DFT results

crystal  symmetry  system  theory  remark  me* [m0]  expt.
scrutinyite-type SnO2  -  -  OFR2  -  0.18  SnO2 (P42/mnm): electron mass 0.3 m_e (density-of-states)
CsRbCa2H6  Fm-3m  -  vdW-DF  -  0.52  -
ordered Ba0.5Sr0.5Ca2PSb  I4mm  -  SCAN+rVV10  -  0.50  -
Cd6TeS4Se  Cm  -  GGA-PBEsol  -  0.08  -
ordered GaP0.4As0.4Sb0.2  C2  -  GGA-PBEsol  -  0.05  -
BaAlGaB2O7  R3  -  SCAN  -  0.55  -
sodium mercury tin selenide Na2HgSnSe4  I-4  -  r2SCAN+D3(BJ)  -  0.24  -
ordered Ga0.75Al0.25Se0.5S0.5  Cm  -  rev-vdW-DF2  doubtful  0.51  -
lithium lutetium sulfide LiLuS2  I41/amd  -  WC  -  0.34  -
Zn12Sb5As3O24  P1  -  TM  -  1.84  -
fergusonite LuNbO4  C2/c  -  r²SCAN  doubtful  1.62  -
CuI  P-3m1  sheet, 2 layers  v2-sregTM  -  0.29  -
strontium calcium magnesium chloride Sr2CaMgCl8  Immm  -  rSCAN  -  0.57  -
ordered In0.5Ga0.5SeTe  P1  -  HSEsol  -  0.23  -
magnesium copper arsenide MgCuAs  P63mc  -  HSE  -  0.03  -
Ba2Zn2PAsO  Cm  -  GAM  -  0.33  -